First-principles data

At the HSE06+D3 level, Bi4Te (P-3m1, trigonal) shows an E_form of -0.1 eV per atom. According to hybrid DFT (HSE06), SrPd3O6 (Cmmm, orthorhombic) has a calculated direct gap Eg^dir of 1.12 eV, a calculated Eg (with SOC) of 1.06 eV, a ρ_calc of 7.03 g/cm3 and a decomposition energy (negative if stable) of 55 meV atom⁻¹. According to Boltzmann equation in the hybrid HSE06, YVO4 (I41/amd) has a relative weight of the Wigner coherence term in κ_lat at room temperature (BTE with the HSE06 hybrid functional) of 5.00 %, a ratio of κL along the most conductive direction to that along the least conductive at room temperature (Boltzmann transport, HSE06) of 1.48, a HSE06 Boltzmann-transport lattice thermal conductivity κl along the poorest-conducting direction at room temperature of 7.68 W/m·K, an avg. phonon linewidth/frequency (300 K, BTE, HSE06) of 1.90 % and a directionally averaged HSE06 κL at room temperature of 8.91 W/m·K. Experiment gives it a thermal conductivity of 7 W/(m K) (single crystal, along a, undoped, approximate literature average). According to DFT (r2SCAN), Hf2NiN (Cmcm, orthorhombic) has a total magnetic moment per atom of 0.0 Bohr magnetons per atom. At the HSE06 with independent particles, at long wavelengths level, MgHfO3 (R-3, rhombohedral) (wavelength: 589) shows an independent-particle refractive index n(λ → ∞) from the HSE06 band structure of 1.87 and a static-limit birefringence Δn(0) at the HSE06 independent-particle level of 0.073. According to anisotropic Eliashberg theory in r²SCAN, Al2Ti5N3 (R-3m, rhombohedral) has a r2SCAN superconducting critical temperature from the anisotropic Eliashberg equations with any spin–orbit coupling (SOC) correction applied of 3.4 K. At the DFT (r2SCAN) level, Sc2GeTe4 (C2/m, monoclinic) shows a ρ_calc of 5.33 g/cm3, a decomposition energy (negative if stable) of 49 meV atom⁻¹ and an E_coh of 4.00 eV per atom. According to DFT (r2SCAN), VIr5 (Cmmm, orthorhombic) has a shear modulus G of 224 GPa and a Young's modulus of 555 GPa. At the DFT (r2SCAN) level, Ra3Sc4O9 (R-3m, rhombohedral) shows a shear modulus G of 63 GPa and a Young's modulus of 164 GPa. At the perturbation theory (r²SCAN) level, Bi2Si3O9 (P63/m, hexagonal) shows a high-frequency dielectric constant used as input to AMSET of 3.4. According to DFT (r2SCAN), the (001) surface of Ni2Ru (Immm) has a work function φ of 4.8 eV. According to hybrid DFT (HSE06), K2AgRhCl6 (P-3m1, trigonal) has a calculated E_gap of 2.8 eV.